Calculated properties

We ran binary-encounter-Bethe (BEB) theory on G0W0 levels//ωB97X-D3(BJ) on gaseous CrCp(NH2) (name: amido(cyclopentadienyl)chromium) (remark: not checked against measurements) and found that its maximum total ionisation cross section by electron impact is 19.4 Å² and its peak position of the electron-impact ionization cross section is 75 eV.
When the reaction Al(C2H5)2(Cp)* → Al(C2H5)(Cp)* + C2H5* on Al-terminated Ni2Al3(10-11) is calculated with rev-vdW-DF2 (remark: this method puts whole depositions too far uphill; an adsorbate's ring lies on the surface, and has nearly left its metal), the ΔE of reaction with adsorbates at infinite separation is -0.50 eV.
When a Cr–Zn defect pair (Cr_i–Zn_Si) in diamond cubic Si in Fd-3m, cubic (total magnetic moment 3 μB for q = +1 and 4 μB for q = 0) is calculated with r²SCAN (remark: from an extrapolated curve; such barriers missed their lab check, and real ones can be far lower), the classical electron-capture energy barrier from the crossing of the configuration-coordinate curves, initial charge +1 is 0.82 eV and the height of the crossing point above the initial-state minimum in the configuration coordinate diagram, hole capture at q = 0 is 0.23 eV.
When Ca/Hf co-substituted wurtzite Al0.67Sc0.33N with cation-site fractions of 4.17% Ca and 4.17% Hf (0 GPa, Al28Sc16Hf2Ca2N48 quasirandom supercell, single configuration) is calculated with PBEsol (remark: the same calculation in HSE06 missed its lab check), the calculated band gap E_g (counting any defect levels) is 2.91 eV.
When EtOH adsorbed on bare amorphous Al2O3 (coverage 0.90 per nm², intact) is calculated with r2SCAN+rVV10 (remark: one small patch, and a learned potential made the glass; at best metastable, as a reacted form is lower in r2SCAN+rVV10), the sum of the net atomic Bader charges over the adsorbate is 0.00 e and the adsorbate-induced shift of the vacuum level is -1.07 eV.
We ran HISS on a vacancy–Sn defect pair (VIn–SnIn) in cubic In2O3 (6-fold O-coordinated In site (mean distance 2.18 Å) and 6-fold O-coordinated In site (mean distance 2.19 Å), total magnetic moment 2 μB for q = +2 and 1 μB for q = +1) (remark: this method missed its lab check) and found that its E(2+/+) - E_VBM is 1.12 eV and its E_CBM - E(2+/+) is 2.42 eV.
We ran DD-PBE0 on HSE06 geometries on In on Ga's site next to S on O's site in beta-Ga2O3 in C2/m (charge +1, spin 1/2, on the O site with 3 Ga at a mean 1.91 Å and the Ga site with 6 O at a mean 2.00 Å, about C1 symmetry, nucleus: Ga with 3 O at 1.81 to 1.83 Å and 1 S at 2.23 Å, 2.23 Å from the atom with the most spin) (remark: this charge is never the stable one) and found that its ⁶⁹Ga quadrupole coupling constant is 31.2 MHz and its N↑ − N↓ in the atom's Voronoi cell is 0.001 electrons.
We ran DD-r2SCAN on a Cl–Cl defect pair (ClO–ClO) in Cu2O in Pn-3m, cubic (charge-state-specific ground-state geometry) (remark: the supercell may bias an open shell's anisotropy; not checked against measurements) and found that its minimum dE_f/dε over defect orientations for biaxial tensile strain in the (001) plane, q = +1, E_F at the VBM is -24 meV/%, its maximum dE_f/dε over defect orientations for biaxial tensile strain in the (001) plane, q = +1, E_F at the VBM is -21 meV/%, its strain derivative of the defect formation energy for uniaxial stress along [110] (tensile strain positive), charge state +1, E_F at the VBM, minimum over defect orientations is -61 meV/% and its maximum strain derivative of the defect formation energy over orientations, uniaxial tension along [110], charge state +1, Fermi level at the VBM is 47 meV/%.
We ran r2SCAN+rVV10//rev-vdW-DF2 on the ALD surface step NH3* + O* → NH2* + OH* on Rh(111) with 11.9 nm⁻² of preadsorbed O (1.01 nm² surface supercell) (remark: the same calculation in rev-vdW-DF2 missed its lab check on clean surfaces' barriers; the slab's lower magnetic state isn't used) and found that its activation barrier from reactants adsorbed at infinite separation is 1.65 eV, its E_TS − E(separately adsorbed products) is 0.62 eV and its change in transition-state energy from the clean surface, with both energies relative to the gas is 1.40 eV.
We ran r2SCAN ΔSCF on r2SCAN+rVV10 geometries on a C atom (bonded to 3 H and O) of intact adsorbed MeOH on bare GaN (10-10) substrate (at a coverage of 1.01/nm²) (remark: not checked against measurements; at best metastable, as a reacted form is lower) and found that its BE(C 1s) − BE(1s of C bonded to 3 H and O in gaseous MeOH) is -0.35 eV, its initial-state part of the C 1s shift (relative to C bonded to 3 H and O in gaseous MeOH) is 1.43 eV and its final-state (screening) part of the C 1s shift (relative to C bonded to 3 H and O in gaseous MeOH) is -1.78 eV.
We ran harmonic transition-state theory on RPBE//rev-vdW-DF2 on Cl transfer from adsorbed Si2Cl6 to the surface, leaving adsorbed SiCl2SiCl3, on Si-terminated C54-TiSi2(111) already bearing 3.7 N(CH3)2 per square nanometer (1.36 nm² surface supercell) (remark: the barrier may be too low, as DFT didn't follow the whole path; may be too fast, as any rise to the separated fragments isn't counted; the reactant is unbound in this method, so this means little) and found that its log10(k_1/s⁻¹), forward step, T = 200 °C is 2.7, its log10(k_1/s⁻¹), forward step, T = 300 °C is 4.6 and its log10(k_1/s⁻¹), forward step, T = 400 °C is 5.9.
We ran r2SCAN ΔSCF on r2SCAN+rVV10 geometries on a surface Zn atom (bonded to 4 O; 1.3 Å below the adsorbate-free surface's top heavy atom; one of 2 alike) beside the adsorbed product of the step O-ZnEt* + N2O → O-Zn(OEt)* + N2 (earlier: ZnEt2 binds at O-H and loses Et as C2H6) on hydroxylated wurtzite ZnO(0001) surface with 5.6 OH per nm² in bridge sites (at a coverage of 0.92/nm²) (remark: its lab check passed, but had no case like this; the slab has an unscreened polarization field; the slab's own field lowers the top's lines by roughly 0.2 eV against the substrate's; the product may have lower forms) and found that its XPS chemical shift of Zn 2p3/2 from the substrate component is 0.38 eV and its Zn 2p3/2 initial-state shift vs. the substrate line is 0.26 eV.
We ran rev-vdW-DF2 on the band of the Mo-N stretch of NH2 bonded to Mo and N (mixed with the skeletal bend at NH bonded to two Mo and N; one mode per cell) at the reacting site after the step N2H4 → NHNH2* + H* (N2H4 dissociates at a bond to H) on Mo(110)-(2×1)-O with O in threefold hollows at half-monolayer coverage (1.1 nm² supercell) (remark: the product may have lower forms) and found that its mean internuclear distance r of the bonds taking part in the stretch is 2.282 Å.
When a 3-atom Sn cluster on bare β-Si3N4(0001) (lowest heaped or upright form) is calculated with r2SCAN+rVV10 (remark: the program warned about an electronic state; the surface is metastable, as it has a lower form), the shortest Sn-Sn internuclear distance in the cluster is 2.92 Å, the nearest-neighbour distance to surface N is 2.15 Å, the Σq_Bader over the cluster atoms is 1.39 e, the net Hirshfeld spin moment of the cluster is 0.0 μ_B and the cluster adhesion energy referenced to the unrelaxed gas-phase cluster in its supported shape (positive means bound) is 5.53 eV.
We ran HISS on a missing Cd atom (VCd) in zinc blende CdTe (total magnetic moment 0 μB for q = 0 and 1 μB for q = -1) (remark: one charge is never the lowest (negative U); one vibration describes it poorly; such barriers missed their lab check, and real ones can be far lower) and found that its classical electron-capture energy barrier from the crossing of the configuration-coordinate curves, initial charge 0 is 0.10 eV.
When a Ga atom (bonded to 4 O; 2.69 Å from the defect) at an O vacancy holding two H (charge +2; as one H on metal and a hydroxyl; the missing O was bonded to 3 Ga and 1 Zn; nearest metals Ga at 1.8 Å, Ga at 2.0 Å, Ga at 2.4 Å, Zn at 2.7 Å and Ga at 3.5 Å) in amorphous multicomponent oxide with In, Ga and Zn cations in a mole ratio of 1:4:1 is calculated with HSE06 on r2SCAN geometries (remark: such values missed their lab check; a learned potential made the glass), the ⁷¹Ga NMR quadrupolar coupling parameter C_Q is 9.2 MHz.
We ran HISS on substitutional F at the O site in a-InGaZnO with In:Ga:Zn = 2:1:2 (O site originally coordinated by two Ga (1.78, 1.91 Å) and one In (2.15 Å), Fermi level at the CBM, referenced to ½F2 and ½O2) (remark: a learned potential made the glass; not checked against measurements; one site in one model) and found that its defect formation energy, q = +1 is -1.02 eV.
We ran HSE06 ΔSCF on r2SCAN+rVV10 geometries on a surface Zr atom (bonded to 6 O, and to N of the adsorbate; 1.3 Å below the adsorbate-free surface's top heavy atom) beside intact adsorbed SiH(NMe2)3 on hydroxylated monoclinic ZrO2(-111), with 4.5 bridging OH per nm² (coverage 0.75 per nm²) (remark: its lab check passed, but had no case like this; its calibration, in a metal, may not carry over; a bond of the surface opens; less sure for a transition metal in a compound) and found that its Zr 3d5/2 binding energy (referenced to the vacuum level of the adsorbate-free surface, calibrated to one measured line) is 186.36 eV.
When atomic phosphorus adsorbed on the (111) surface of Cu in Fm-3m, cubic (hcp-hollow adsorption of P midway between close-packed steps (type B, triangular microfacet), 3-fold coordinated by terrace Cu, P–P spacing 7.6 Å in the step direction, unreconstructed vicinal (332) with 11.7 Å terraces) is calculated with RPBE on rescaled PBEsol geometries (remark: not checked against measurements), the relative energy ΔE with respect to the most favorable terrace site is 0.03 eV.
We ran optB88-vdW//rev-vdW-DF2 on Ti(N(CH3)2)2Cl2 adsorbed on Al-terminated γ-TiAl(110) precovered with 7.3 CH3 per nm² (1.37 nm² cell) (remark: the same calculation in rev-vdW-DF2 missed its lab check on clean surfaces; the surface itself rearranges; the layer rearranges into a lower form than its reference; an adsorbed state may be short-lived; it binds differently on the clean surface) and found that its change in adsorption energy relative to the clean surface (positive = weaker binding) is 1.75 eV.
When a Ga atom (with a share of the trapped electrons; neighbours O at 1.94, 1.95 and 1.97 Å; nearest metal Zn at 2.44 Å; 1.47 Å from the defect) at an O vacancy with one H 3.4 Å away (charge -1; as H on metal; the missing O was bonded to 3 In and 1 Ga; the metals nearest to the vacant site are Ga at 1.5 Å, Zn at 1.9 Å, Ga at 2.2 Å, Zn at 3.2 Å and Ga at 3.3 Å) in a-InGaZnO4 is calculated with r2SCAN ΔSCF (remark: not checked against measurements; a learned potential made the glass; metals trap two of the electrons, and in HSE06 such forms are almost never as stable as charge +1; without the cell's charged background, about 0.2 eV higher per unit of positive charge), the Ga 2p core-level shift (CLS) from the mean Ga binding energy in the pristine film is -0.23 eV.
When a Zn atom (bonded to 4 O; 3.83 Å from the defect) at interstitial H (charge -1; as H on metal; nearest metals In at 1.9 Å, In at 1.9 Å, Ga at 3.2 Å, Ga at 3.3 Å and Ga at 3.3 Å) in amorphous multicomponent oxide with In, Ga and Zn cations in a mole ratio of 3:1:1 is calculated with r²SCAN (remark: such values missed their lab check; a learned potential made the glass; usually not the lowest form at this charge), the QCC C_Q for Zn-67 is 14.2 MHz and the EFG asymmetry parameter η is 0.52.
We ran r²SCAN on silver atom replacing aluminum at the Σ3 [1-10](111) symmetric tilt grain boundary in RuAl of CsCl type (one solute per 0.62 nm² of boundary area) (remark: not checked against measurements) and found that its solute binding energy at the most stable site relative to a substitutional site in bulk RuAl, negative if bound is -1.33 eV.
When a single Sb adatom on 4H-SiC(0001), with one H on each top Si atom is calculated with transition-state theory on HSE06//r2SCAN+rVV10 with r2SCAN+rVV10's prefactor (remark: the same calculation in r2SCAN+rVV10 missed its lab check on barriers; it may desorb before it hops; it has partly or wholly broken a bond of the surface), the per-path rate constant for hopping in the lowest-barrier direction at 25 °C is 2.2e-15 s⁻¹, the per-path rate constant for hopping in the lowest-barrier direction at 100 °C is 1e-09 s⁻¹, the per-path rate constant for hopping in the lowest-barrier direction at 250 °C is 0.0031 s⁻¹ and the per-path rate constant for hopping in the lowest-barrier direction at 400 °C is 12 s⁻¹.
We ran PBEsol on r2SCAN geometries on Na on Hf's site in HfC in Fm-3m (rich limits set by the pure elements or spontaneous vacancies, ignoring other compounds) (remark: not checked against measurements) and found that its dissolution energy of Na from bulk Na (Hf-rich) is 6.71 eV and its dissolution energy of Na from bulk Na (C-rich) is 5.49 eV.
We ran r2SCAN+rVV10 on a neutral S atom on Ge's site in Ge(001)-(2×1):H (surface cell area 1.28 nm²) (remark: this method missed its lab check) and found that its ΔE_seg (L9 → L2), <0 favourable is -0.45 eV, its energy of the atom in the fourth layer between the dimer rows relative to the ninth layer is -0.12 eV, its ΔE_seg (L9 → L4, sub-dimer-row site), <0 favourable is 0.04 eV, its sixth-layer segregation energy, referenced to the ninth layer, negative if favourable is 0.01 eV and its E_seg(L9→L1), that site's H going to ½ H2(g), negative if favourable is -1.31 eV.
When an ordered monolayer of the amine C4H11N (R-NH2 → RNH2*, R = butyl) on rutile TiO2, clean (110) surface (molecular coverage 3.49 nm⁻², 2 per periodic cell) is calculated with rev-vdW-DF2 (remark: this kind of calculation missed its lab check; sensitive to the slab's thickness), the SAM thickness (uncoated surface's top atom to molecules' top atom, H atoms excluded) is 3.6 Å.
When the reaction Si-O + NH3 → Si-NH2 + H-O of one molecule with one Si-O bond in TiSi2O6 (amorphous) (at one 1.61 Å bond picked for a low product, with the attacked Si bonded to 4 O, and the leaving O to 1 Si and 1 Ti at an angle of 159° to the bond, with the molecule beside it, before it reacts) is calculated with r2SCAN+rVV10 (remark: a learned potential made the glass; other bonds change too), the net Bader charge of the silicon atom under attack is 3.24 e, the QTAIM charge of the leaving O atom is -1.38 e, the Bader charge on the N atom of the molecule is -1.46 e and the Bader charge on the transferred H atom is 0.48 e.
We ran r2SCAN+rVV10//rev-vdW-DF2 on the reaction (Cp)* → cyclo[CCHCHCHCH]* + H* on Al/Cu-terminated θ-CuAl2(101) (remark: not checked against measurements) and found that its ΔE of reaction with adsorbates at infinite separation is 0.29 eV.
When an O atom (bonded to 2 In and 1 Zn; 3.78 Å from the defect) at interstitial H (charge -1; as a hydroxyl; nearest metals Zn at 2.5 Å, Zn at 2.5 Å, In at 2.7 Å, Ga at 2.7 Å and Zn at 3.2 Å) in amorphous multicomponent oxide with In, Ga and Zn cations in a mole ratio of 2:1:3 is calculated with HSE06 on r2SCAN geometries (remark: such values missed their lab check; a learned potential made the glass; it may ionize in a larger cell; metals trap two of the electrons, and in HSE06 such forms are almost never as stable as charge +1), the electric quadrupole coupling constant C_Q of the O-17 nucleus is 5.19 MHz.
When an α-In2Se3-type monolayer of Ga2Te3 (in a form that is polar, but stacked as AbBaC, on the polar form's lattice) is calculated with r2SCAN+rVV10 (remark: not checked against measurements; the gap closes away from the polar form, so it's sensitive to the k-mesh; the polar form is unstable), the ΔE relative to the polar phase is 13.82 meV per 5-atom cell.
We ran binary-encounter-Bethe (BEB) theory on G0W0 levels//ωB97X-D3(BJ) on gaseous ZnMeF (name: fluoro(methyl)zinc) (remark: not checked against measurements) and found that its total electron-impact ionization cross section at 100 eV is 7.29 Å², its total electron-impact ionization cross section at 200 eV is 6.48 Å², its total electron-impact ionization cross section at 500 eV is 4.34 Å² and its total electron-impact ionization cross section at 1000 eV is 2.82 Å².